First-principles data

Within r²SCAN, an atomically thin sheet of Sn₂Pt₂Se₅S₃ (remark: doubtful: it includes the strain energy of another functional's geometry) is found to have a ΔE_mix vs. isostructural 2D SnPtS₄ and 2D SnPtSe₄ of 17.73 meV atom⁻¹. An atomically thin sheet of SnPtSe₂S₂ was studied in PBEsol, where its ΔE_mix vs. isostructural 2D SnPtS₄ and 2D SnPtSe₄ equals 18.89 meV atom⁻¹.